CuKrI (P4/nmm) | DD-r²SCANH with spin-orbit coupling | excess of the least direct gap over the band gap by DD-r2SCANH: 0.00 eV
hexagonal CsYSe₂ (P6₃/mmc, no. 194) | r2SCAN meta-GGA | density: 4.85 g/cm³ | energy above competing phases: -81 meV/atom | cohesive energy: 4.50 eV/atom